crystal  symmetry  case  theory  result
RbCaCl3 (rubidium calcium trichloride)  P4/mbm  (101) surface, thickness t = 8.7 Å  HSE06 hybrid DFT  ionization potential 8.03 eV
Li4ZnN2  R-3m  (11-20) surface, thickness t = 7.2 Å  PET-OMAD-S+D3(BJ) (machine-learned potential)  surface energy 1.34 J/m2